Calculated properties

monoclinic HfO₂, F–H complex (F_O–Hᵢ), charge -1, spin 1/2, on the O site with 3 Hf at a mean 2.08 Å, about C1 symmetry, nucleus: Hf with 7 O at 2.05 to 2.22 Å, 4.08 Å from the atom with the most spin
functional: DD-PBE0 on HSE06 geometries
remark: hardly checked against measurements for such a metal; this charge is never the stable one; the orbital term is left out, and may be large; the isotropic part lacks core polarization
isotropic ¹⁷⁷Hf hyperfine coupling a: 20.9 MHz
axial ¹⁷⁷Hf hyperfine coupling b (A∥ = a + 2b): -0.85 MHz